Calculated properties

Task: estimate the r2SCAN result for KAc4AsTe4 (R-3m) (metal: K).
Answer: reduction limit against K 0.07 V, capacity for K of the first step of reduction 52 mAh/g, oxidation limit against K 1.12 V and capacity for K of the first step of oxidation 17 mAh/g